Compound & Case & Functional & Remark & Result \\
\hline
thermal ALD of ZrSi2 on Si-terminated ZrSi2(021) (axes c < a < b) from Zr(N(CH3)2)3Cp, then SiH4 & doses: 10 Pa for 2 s then 100 Pa for 10 s, with 5 s purges & a mean-field microkinetic model on optB88-vdW//rev-vdW-DF2 (worse than guessing on published processes) & this model missed its lab check; the model has no sink for the precursor's carbon, so any that stays limits growth; no growth of ZrSi2, with solid ZrN favoured; that may be false, as this functional puts deposition too far uphill & net Si growth per cycle (100 °C) 0.0065 atoms/nm²; net Zr growth per cycle (100 °C) 0.00 atoms/nm² \\
thermal ALD of TiSi2 on Si/Ti-terminated C54-TiSi2(131) (axes a < b < c) from TiBr4, then SiH3N(CH3)2 & doses: 10 Pa for 2 s then 100 Pa for 10 s, with 5 s purges & a mean-field microkinetic model on optB88-vdW//rev-vdW-DF2 (worse than guessing on published processes) & this model missed its lab check; saturation is unsure, as dense layers rebuild the surface; no growth of TiSi2, with solid SiC favoured; that may be false, as this functional puts deposition too far uphill & net Si growth per cycle (100 °C) 0.00 atoms/nm²; net Ti growth per cycle (100 °C) 0.00 atoms/nm² \\
thermal ALD of TiSi on Si-terminated TiSi(210) (axes b < c < a) from Ti(CH3)2Cp2, then SiCl4, then H2 & doses: 10 Pa for 2 s then 100 Pa for 10 s then 100 Pa for 10 s, with 5 s purges & a mean-field microkinetic model on optB88-vdW//rev-vdW-DF2 (worse than guessing on published processes) & this model missed its lab check; growth from the precursor alone may be false; the model has no sink for the precursor's carbon, so any that stays limits growth; some by-products' volatility is assumed; no growth of TiSi, with solid TiC favoured; that may be false, as this functional puts deposition too far uphill & net Si growth per cycle (100 °C) 0.00 atoms/nm²; net Ti growth per cycle (100 °C) 0.00 atoms/nm²; net Si growth per cycle (200 °C) 0.00 atoms/nm²; net Ti growth per cycle (200 °C) 0.00 atoms/nm²; net Si growth per cycle (300 °C) 0.010 atoms/nm²; net Ti growth per cycle (300 °C) 0.010 atoms/nm² \\
thermal atomic layer deposition of Ti5Si3 from TiI4 followed by SiH2I2 on the mixed Si/Ti-terminated Ti5Si3(0001) surface & doses: 10 Pa for 2 s then 100 Pa for 10 s, with 5 s purges & a mean-field microkinetic model on rev-vdW-DF2 (worse than guessing on published processes) & this model missed its lab check; no growth of Ti5Si3; that may be false, as this functional puts deposition too far uphill & net Si growth per cycle (100 °C) 0.00 atoms/nm²; net Ti growth per cycle (100 °C) 0.00 atoms/nm²; net Si growth per cycle (200 °C) -0.020 atoms/nm²; net Ti growth per cycle (200 °C) -0.034 atoms/nm² \\
thermal ALD of NiSi on Ni/Si-terminated NiSi(111) from Ni(PF3)4, then SiH2I2 & doses: 10 Pa for 2 s then 100 Pa for 10 s, with 5 s purges & a mean-field microkinetic model on rev-vdW-DF2 (worse than guessing on published processes) & this model missed its lab check; some by-products' volatility is assumed; no growth of NiSi; that may be false, as this functional puts deposition too far uphill & net Si growth per cycle (100 °C) 0.00 atoms/nm²; net Si growth per cycle (300 °C) 0.053 atoms/nm²; net Ni growth per cycle (400 °C) 0.00 atoms/nm²; net Si growth per cycle (400 °C) 0.00 atoms/nm² \\
thermal ALD of NiSi2 on Si-terminated NiSi2(111) from Ni(dmap)2, then SiH3CH3 & doses: 10 Pa for 2 s then 100 Pa for 10 s, with 5 s purges, dmap: 1-dimethylamino-2-propoxide & a mean-field microkinetic model on rev-vdW-DF2 (worse than guessing on published processes) & this model missed its lab check; growth from the precursor alone may be false; the model has no sink for the precursor's carbon, so any that stays limits growth; saturation is unsure, as dense layers rebuild the surface; no growth of NiSi2, with solid SiO2 favoured; that may be false, as this functional puts deposition too far uphill & net Si growth per cycle (400 °C) 0.00 atoms/nm² \\
thermal ALD of Ni2Si on Ni-terminated δ-Ni2Si(100) (axes b < a < c) from Ni(CH2CHCH2)Cp, then SiH2I2 & doses: 10 Pa for 2 s then 100 Pa for 10 s, with 5 s purges & a mean-field microkinetic model on RPBE//rev-vdW-DF2 (worse than guessing on published processes) & this model missed its lab check; growth from the precursor alone may be false; the precursor already loosens a ligand as it lands; the model has no sink for the precursor's carbon, so any that stays limits growth; some by-products' volatility is assumed; saturation is unsure, as dense layers rebuild the surface; no growth of Ni2Si, with solid C favoured; that may be false, as this functional puts deposition too far uphill; not yet steady; a gap in growth may be false, as a full layer can jam in the model & net Si growth per cycle (300 °C) 0.0064 atoms/nm² \\
Nb(N(CH3)2)5/purge/SiH3Cl/purge thermal ALD process for NbSi2 on NbSi2(10-12) (Si termination) & doses: 10 Pa for 2 s then 100 Pa for 10 s, with 5 s purges & a mean-field microkinetic model on optB88-vdW//rev-vdW-DF2 (worse than guessing on published processes) & this model missed its lab check; growth from the precursor alone may be false; the model has no sink for the precursor's carbon, so any that stays limits growth; saturation is unsure, as dense layers rebuild the surface; no growth of NbSi2, with solid SiC favoured; that may be false, as this functional puts deposition too far uphill & net Si growth per cycle (200 °C) 0.0053 atoms/nm² \\